Simulation summary

With r2SCAN (on a learned potential's structures, which DFT didn't relax again where its forces were small, with any size correction from that potential's own relaxations), we obtain for ZnAlF5 (C2/c) (ion: Zn, by: vacancy, directions: 1) a zinc vacancy migration energy of 0.39 eV. Calculations on ilmenite-type zinc metatitanate (ion: Zn, by: vacancy, directions: 1) with r2SCAN (on a learned potential's structures, which DFT didn't relax again where its forces were small, with any size correction from that potential's own relaxations) yield a zinc vacancy migration energy of 0.77 eV.